According to BLYP, Al_Si in a sheet of SiTe2 (1 in 8) has a work function of 4.89 eV.

At the BEEF-vdW level, the (100) surface of NiRuLaAs2 (#129) (6.4 Å film) shows a work function of 4.14 eV.

At the LDA level, N_C^{0} in a sheet of CoC4N2H4Cl2 (26-atom cell) (remark: doubtful) shows a work function of 4.70 eV.

According to optB88-vdW, the (110) surface of TcCs2Br6 (#225) (3.7 Å film) has a work function of 5.38 eV.

At the r2SCAN level, the (100) surface of WTiSi (#62) (10.0 Å film) shows a work function of 3.27 eV.

According to r2SCAN, the (001) surface of Pd2Co (#139) (22.2 Å film) has a work function of 4.71 eV.

According to SG4, the (101) surface of ScMo2Al4 (I4/mmm) (8.2 Å film) has a work function of 4.50 eV.

At the r2SCAN level, the (11-20) surface of Fe5Ge (P-3m1) (4.0 Å film) shows a work function of 4.54 eV.

According to PBEsol, a thin film exposing the (110) face of Ag3Y2Ba (about 8 Å thick (on the ordered crystal's own axes), with Ca for the outermost Ba) has a work function of 3.17 eV.

According to PBEsol, the (100) surface of AuCo2V2 (#127) (10.2 Å film) (remark: doubtful: the cells may be in different spin or electronic states, so their differences needn't come from the stated change) has a work function of 4.29 eV.

According to LDA, the (110) surface of Ni5Fe2 (#15) (8.0 Å film) has a work function of 4.67 eV.

According to HSE06, the (100) surface of NbSrO3 (#62) (5.7 Å film) has a work function of 2.36 eV.

According to r2SCAN, the (110) surface of CuNiPd (#107) (9.4 Å film) has a work function of 4.72 eV.

At the HSE06 level, Ge substituting for Sb (site 4 of 6) in a sheet of Sb2SSeTe (1 in 18) (remark: doubtful: the cells may differ in a second way, such as a distortion that only some of them made, so their differences needn't come from the stated change) shows a work function of 5.70 eV.

According to r2SCAN, a thin film exposing the (110) face of NiPt2Y3 (about 12 Å thick ({110} on the underlying cubic axes), with Au for the outermost Pt) (remark: doubtful) has a work function of 3.21 eV.

At the r2SCAN level, the (10-10) surface of Nb3CN2 (P-62m) (13.3 Å film) shows a work function of 4.01 eV.

At the r2SCAN level, the (10-10) surface of ZrRh3Ge2 (P63/mmc) (7.3 Å film) shows a work function of 4.69 eV.

At the r2SCAN+SOC level, the (100) surface of InAgAu2 (#119) (8.2 Å film) shows a work function of 4.48 eV.

At the HSE06 level, the (010) surface of Sn4Au2PdCo (#12) (6.2 Å film) shows a work function of 4.39 eV.

At the LDA level, the (010) surface of In5Se (#8) (3.8 Å film) (remark: doubtful: the cells may differ in a second way, such as a distortion that only some of them made, so their differences needn't come from the stated change) shows a work function of 4.29 eV.

According to optB88-vdW, the (11-20) surface of TaWMo2P4 (P3m1) (6.4 Å film) has a work function of 4.62 eV.

When B (amorphous) is measured, the work function is 4.45 eV. At the WC level, the (10-11) surface of alpha-B (8.0 Å film) shows a work function of 4.85 eV.

At the EV93 level, the (10-10) surface of Ni2ScSb (#194) (7.2 Å film) shows a work function of 3.15 eV.

At the HSE06 level, the (001) surface of YIrSn (Pnma) (8.0 Å film) shows a work function of 3.43 eV.

At the r2SCAN level, the (11-20) surface of AlSnS2 (R-3m) (8.6 Å film) shows a work function of 5.38 eV.

At the PBEsol+SOC level, the (010) surface of NiPuC2 (#38) (9.0 Å film) shows a work function of 3.91 eV.

At the AM05 level, a neutral Hf-on-Te antisite in a sheet of Hf2SiAsTe2 (54-atom cell) (remark: doubtful) shows a work function of 4.02 eV.

At the PBEsol level, a thin film exposing the (11-20) face of PtB (about 9 Å thick, with Ni for the outermost Pt) shows a work function of 4.96 eV.

At the HSEsol level, the (100) surface of Nb8V2Mo (C2/m) (7.5 Å film) shows a work function of 4.08 eV.

At the PBEsol level, the (110) surface of VNiO4 (#15) (13.6 Å film) (remark: doubtful: the run may have ended in a false, metastable or unconverged electronic or spin state) shows a work function of 7.43 eV.

At the HSE12 level, the (101) surface of Ag3Pt2 (#139) (8.3 Å film) shows a work function of 4.61 eV.

According to vdW-DF3-opt1, the (11-20) surface of Ti2Zr2C3N (#166) (7.9 Å film) has a work function of 3.76 eV.